Calculated properties

| crystal | system | theory | remark | result |
|---|---|---|---|---|
| a-InGaZnO$_{4}$ obtained at a quenching rate of 270 K ps⁻¹ | O atom (bonded to 2 In, 1 Ga and 1 Zn; 3.98 Å from the defect) at an O vacancy (charge +2; the missing O was bonded to 1 In and 2 Ga; nearest metals Ga at 2.1 Å, In at 2.2 Å, Ga at 2.4 Å, Zn at 3.0 Å and Ga at 3.0 Å) | LAK on r2SCAN geometries | such values missed their lab check; a learned potential made the glass; includes a lasting rearrangement of the glass | ¹⁷O quadrupolar coupling constant C_Q 3.23 MHz |
| the reaction Ti(C2H5)CpCl2* → TiCpCl2* + C2H5* on Al-terminated Al3Ti(110) | - | harmonic transition-state theory on optB88-vdW//rev-vdW-DF2 | the same calculation in rev-vdW-DF2 missed its lab check on barriers; a bond is so stretched that an adsorbate may be little more than its pieces; the barrier may be far too high, as the path may not begin at the reactant's lowest pose | log10 of the forward rate coefficient in s⁻¹ at 200 °C 3.4; log10 of the forward rate coefficient in s⁻¹ at 300 °C 5.1; log10 of the forward rate coefficient in s⁻¹ at 400 °C 6.2 |
| wurtzite AlN | point defect Sn$_{\mathrm{Al}}$, lowest-energy configuration for each charge state | HSE06 | not checked against measurements | ΔE$_{f}$ (q = -1, E$_{F}$ = E$_{VBM}$) at a hydrostatic volume change ΔV/V$_{0}$ = -1.5% 283 meV; ΔE$_{f}$ (q = -1, E$_{F}$ = E$_{VBM}$) at a hydrostatic volume change ΔV/V$_{0}$ = +1.5% -280 meV; strain-induced shift in formation energy under -2% in-plane biaxial strain on (001), q = -1, E$_{F}$ = E$_{VBM}$ 519 meV; strain-induced shift in formation energy under +2% in-plane biaxial strain on (001), q = -1, E$_{F}$ = E$_{VBM}$ -570 meV; formation energy relative to the unstrained crystal at -1% strain under [100] uniaxial stress, charge -1, Fermi energy at the valence band edge 96 meV; formation energy relative to the unstrained crystal at +1% strain under [100] uniaxial stress, charge -1, Fermi energy at the valence band edge -102 meV |
| a-SiO$_{2}$ with an OH site density of 4.1 sites/nm² | isopropoxodimethylaluminium adsorbed on a full inhibitor layer of acetic acid (bound by AcOH + OH* → C2H3O2* + H2O; 3.4 per nm²), lateral cell area: 1.45 nm² | transition-state theory on HSE06-D3(BJ)//r2SCAN+rVV10 | not checked against measurements; one patch of a glass that a learned potential made; the slab has a lower form; with estimated vibrations | activation energy for molecular desorption from the Arrhenius equation at 250 °C 1.36 eV; log10 of the first-order rate constant for molecular desorption in s⁻¹ at 150 °C 4.5; log10 of the first-order rate constant for molecular desorption in s⁻¹ at 250 °C 7.6; log10 of the first-order rate constant for molecular desorption in s⁻¹ at 350 °C 9.7 |
| Ti–N bond cleavage in Ti(OH)$_{3}$-NHTi(OH)$_{3}$ (a cluster model of an oxidized titanium nitride surface) by H$_{3}$PO$_{4}$ in aqueous solution | with 3 extra explicit water molecules and 1 M etchant, route where the new group first attaches to the metal | PBE0-D3(BJ)/SMD//B3LYP-D4 | this method missed its lab check; includes the metal's uptake of water; the metal may hold too few waters; forms with a further bridge, which can be much lower, were left out | G(reactant complex) − G(separated reactants) at 25 °C -27.0 kJ/mol; ΔG of TS1 for Ti-O bond formation at 25 °C with respect to the separate reactants -10.6 kJ/mol; Gibbs energy with respect to the infinitely separated reactants of the intermediate with the bond intact and a new group other than water coordinated to the metal at 25 °C -59.2 kJ/mol; relative free energy of TS2 at 25 °C (Ti-N cleavage, separated reactants taken as zero) -33.7 kJ/mol; ΔG$_{PC}$ relative to isolated reactants (T = 25 °C) -90.5 kJ/mol |
| fluorine-on-oxygen substitutional defect in amorphous indium-gallium-zinc oxide (In:Ga:Zn molar ratio of 2:1:1) | for E$_{F}$ at the conduction band minimum and ½F$_{2}$ and ½O$_{2}$ reservoirs, at the oxygen site formerly bound to gallium at 1.86 and 1.90 Å and indium at 2.05 Å | r2SCAN | a learned potential made the glass; not checked against measurements; one site in one model | energy of formation for charge state +1 -1.23 eV |
| [La(C$_{2}$H$_{3}$O$_{2}$)(H$_{2}$O)$_{8}$]2+ cation in aqueous media | tricapped trigonal prismatic, singlet, ligand bound by 1 carboxyl O; ligand, in any protonation state: acetate | ωB97M-V/SMD//B3LYP-D4 with no outer waters | - | IAO partial charge of La 1.71 e; intrinsic atomic orbital charge on the acetate ligand -0.65 e; average IAO charge per water ligand 0.12 e; q$_{IAO}$(most positive H) 0.426 e |
| benzene adsorbed on bare θ-TaN(0001), ending in Ta | adsorbed without dissociation, 1.12/nm² | r2SCAN+rVV10 | the surface is metastable, as it has a lower form | sum of the net atomic Bader charges over the adsorbate -2.62 e; adsorption-induced work function change -1.68 eV |
| an isolated pair of neutral Si and Ni atoms | lowest electronic state found, relative to the separate atoms | scalar-relativistic PBE0 | not checked against measurements | E$_{int}$ at R = 1.1 Å 30.93 eV; E$_{int}$ at R = 1.2 Å 18.56 eV; E$_{int}$ at R = 1.3 Å 10.84 eV; E$_{int}$ at R = 1.4 Å 5.679 eV; E$_{int}$ at R = 1.5 Å 2.310 eV; E$_{int}$ at R = 1.6 Å 0.165 eV |
| polar o-ZrO$_{2}$ co-doped on the cation sublattice with La (12.5%) and Ta (12.5%) | zero stress, one Zr$_{24}$La$_{4}$Ta$_{4}$O$_{64}$ special quasirandom structure (SQS) | r2SCAN+rVV10 | the polar phase is strongly distorted | V per cation 35.55 Å³; average anion off-centering along the polar direction, relative to the fluorite sites 0.169 Å |
| amorphous In-Ga-Zn-O (In:Ga:Zn = 1:3:2) | O atom (bonded to 3 Ga and 1 Zn at 1.86 to 2.38 Å), undefected host, quenched structure no. 3 | r2SCAN with semicore states | such values missed their lab check; a learned potential made the glass | ¹⁷O quadrupolar coupling constant C_Q 3.33 MHz |
| gas-phase reaction Ru(EtCp)2 → Ru(EtCp) + EtCp | - | a collision-limit estimate on ωB97M(2)//PBE0-D3(BJ) | not checked against measurements; far from the other functionals | upper-bound log10 k(p→∞) at 200 °C, with k in s⁻¹ -47.0; upper-bound log10 k(p→∞) at 300 °C, with k in s⁻¹ -34.9; upper-bound log10 k(p→∞) at 400 °C, with k in s⁻¹ -26.4 |